Computed values

| Formula | System | Theory | Remark | Result |
|---|---|---|---|---|
| gallium zinc oxide (amorphous, 1 Ga per 5 Zn) | Zn atom (bonded to 4 O; 3.44 Å from the defect) at an O vacancy with one H 2.3 Å away (charge -1; as H on metal; the missing O was bonded to 2 Ga and 1 Zn; the metals nearest to the vacant site are Ga at 1.6 Å, Ga at 1.8 Å, Zn at 2.5 Å, Zn at 2.9 Å and Zn at 3.3 Å) | HSE06 on r2SCAN geometries | such values missed their lab check; a learned potential made the glass; metals trap two of the electrons, and in HSE06 such forms are almost never as stable as charge +1 | ⁶⁷Zn NMR quadrupolar coupling parameter C_Q -17.6 MHz |
| amorphous In-Zn oxide (In:Zn = 1:3) | Zn atom (neighbours O at 1.95, 1.98, 1.99 and 2.07 Å; nearest metal Zn at 2.81 Å; 2.43 Å from the defect) at interstitial H (charge +1; as a hydroxyl; nearest metals Zn at 2.4 Å, Zn at 2.4 Å, Zn at 2.6 Å, In at 2.6 Å and In at 2.9 Å) | DFT (r2SCAN) | such values missed their lab check; a learned potential made the glass; the sign means little, as η is near 1 | ⁶⁷Zn NMR quadrupolar coupling parameter C_Q 24.0 MHz; asymmetry parameter η of the electric field gradient tensor 0.88 |
| gallium zinc oxide (amorphous, 1 Ga per 2 Zn) | Zn atom (bonded to 4 O; 3.68 Å from the defect) at an O vacancy (charge +2; the missing O was bonded to 1 Ga and 3 Zn; nearest metals Ga at 2.1 Å, Zn at 2.3 Å, Zn at 2.4 Å, Zn at 2.5 Å and Zn at 3.2 Å) | DFT (r2SCAN) | such values missed their lab check; a learned potential made the glass | ⁶⁷Zn NMR quadrupolar coupling parameter C_Q 20.0 MHz; asymmetry parameter η of the electric field gradient tensor 0.83 |
| gallium zinc oxide (amorphous, 1 Ga per 1 Zn) | Zn atom (bonded to 4 O; 2.11 Å from the defect) at an O vacancy holding one H (charge +1; as H on metal; the missing O was bonded to 1 Ga and 3 Zn; nearest metals Zn at 2.0 Å, Zn at 2.0 Å, Ga at 2.1 Å, Zn at 2.1 Å and Ga at 3.2 Å) | HSE06 on r2SCAN geometries | such values missed their lab check; a learned potential made the glass; the sign means little, as η is near 1 | ⁶⁷Zn NMR quadrupolar coupling parameter C_Q -23.5 MHz |